Calculated properties

* Ba2RhZnN (P4/mmm): r2SCAN+rVV10 interband part of Im ε(ω) at a photon energy of 3 eV 5.5, interband part of Im ε(ω) at a photon energy of 5 eV 4.7
* L12 Ga₃Lu: r²SCAN interband part of Im ε(ω) at a photon energy of 0.5 eV 61, interband part of Im ε(ω) at a photon energy of 0.75 eV 29, interband part of Im ε(ω) at a photon energy of 1 eV 18, interband part of Im ε(ω) at a photon energy of 1.25 eV 30, interband part of Im ε(ω) at a photon energy of 1.5 eV 42, interband part of Im ε(ω) at a photon energy of 2 eV 33
* BiTl₃Po (P2₁/m, no. 11): r2SCAN+rVV10 interband part of Im ε(ω) at a photon energy of 0.5 eV 9.6, interband part of Im ε(ω) at a photon energy of 0.75 eV 17, interband part of Im ε(ω) at a photon energy of 1 eV 21, interband part of Im ε(ω) at a photon energy of 1.25 eV 38, interband part of Im ε(ω) at a photon energy of 1.5 eV 35, interband part of Im ε(ω) at a photon energy of 2 eV 28
* YScHf2As4 (P2/m): r²SCAN interband part of Im ε(ω) at a photon energy of 3 eV 10, interband part of Im ε(ω) at a photon energy of 5 eV 11
* Zr6CoSi2 (P-62m): r²SCAN interband part of Im ε(ω) at a photon energy of 0.5 eV 71, interband part of Im ε(ω) at a photon energy of 0.75 eV 44, interband part of Im ε(ω) at a photon energy of 1 eV 33, interband part of Im ε(ω) at a photon energy of 1.25 eV 32, interband part of Im ε(ω) at a photon energy of 1.5 eV 28, interband part of Im ε(ω) at a photon energy of 2 eV 18
* ZnAuIrTi (P4mm, no. 99): r²SCAN interband part of Im ε(ω) at a photon energy of 3 eV 18, interband part of Im ε(ω) at a photon energy of 5 eV 13
* Al₄Rh₅Hf (P4/mmm, no. 123): r²SCAN interband part of Im ε(ω) at a photon energy of 0.5 eV 36, interband part of Im ε(ω) at a photon energy of 0.75 eV 24, interband part of Im ε(ω) at a photon energy of 1 eV 24, interband part of Im ε(ω) at a photon energy of 1.25 eV 31, interband part of Im ε(ω) at a photon energy of 1.5 eV 26, interband part of Im ε(ω) at a photon energy of 2 eV 16
* niobium-germanium (I4̄, no. 82): r²SCAN interband part of Im ε(ω) at a photon energy of 3 eV 18, interband part of Im ε(ω) at a photon energy of 5 eV 11